Computed values

gallium monotelluride (GaTe), atomically thin sheet, -1% biaxial strain in its plane | PBE | ionization potential: 5.29 eV
aluminium monosulfide (AlS), atomically thin sheet, on the lattice of GaS | optB88-vdW | ionization potential: 6.22 eV
germanium(II) selenide (GeSe), atomically thin sheet, +3% biaxial strain in its plane | PBE | ionization potential: 5.25 eV
diantimony tritelluride (Sb2Te3), atomically thin sheet, +1.5% biaxial strain in its plane | PBE+D3(BJ) | ionization potential: 5.00 eV
GeBi2Te4, atomically thin sheet, +1.5% biaxial strain in its plane | PBE (remark: doubtful) | ionization potential: 4.69 eV
BiSbSeTe2, atomically thin sheet | PBE (remark: doubtful) | ionization potential: 5.28 eV
MoSTe, atomically thin sheet, -2% uniaxial strain along a shortest lattice vector | PBE (remark: doubtful) | ionization potential: 5.87 eV
platinum(IV) selenide (PtSe2), atomically thin sheet | r2SCAN | ionization potential: 5.96 eV
GaAsSe2Te, atomically thin sheet | PBE (remark: doubtful) | ionization potential: 5.45 eV
Mg2CaBr6, atomically thin sheet | PBEsol | ionization potential: 7.38 eV
ordered MoS1.5Te0.5, atomically thin sheet | PBE | ionization potential: 5.36 eV
ordered Sb2S1.5Se1.5, atomically thin sheet, -1% biaxial strain in its plane | PBEsol (remark: doubtful) | ionization potential: 5.40 eV
gallium monosulfide (GaS), atomically thin sheet | HSE06 | ionization potential: 6.86 eV
ordered In0.5Ga0.5Se, atomically thin sheet, +4% biaxial strain in its plane | PBE+D3(BJ) (remark: doubtful) | ionization potential: 5.80 eV
arsenic (As), atomically thin sheet, +1% uniaxial strain in its plane, at right angles to a shortest lattice vector | PBEsol | ionization potential: 4.10 eV
tin(II) oxide (SnO), atomically thin sheet, -0.5% uniaxial strain along a shortest lattice vector | r2SCAN | ionization potential: 5.78 eV
germanium(II) sulfide (GeS), atomically thin sheet | PBE (remark: doubtful: it relaxed to a cell whose proportions differ from the given one's by over 8%) | ionization potential: 5.21 eV
SnZrSe4, atomically thin sheet, +0.75% biaxial strain in its plane | r2SCAN | ionization potential: 6.25 eV
InSb3Se2Te4, atomically thin sheet, on the lattice of BiSb3Se2Te4 | PBE (remark: doubtful) | ionization potential: 4.99 eV
BiSbTe3, atomically thin sheet | WC | ionization potential: 5.17 eV
Sb2SeTe2, atomically thin sheet | PBEsol (remark: doubtful) | ionization potential: 4.94 eV
GeSSe, atomically thin sheet | PBE | ionization potential: 5.78 eV
titanium(IV) selenide (TiSe2), atomically thin sheet, on the lattice of SnSe2 | PBE | ionization potential: 5.74 eV
ZnSiBr6, atomically thin sheet | HSE06@PBE | ionization potential: 7.58 eV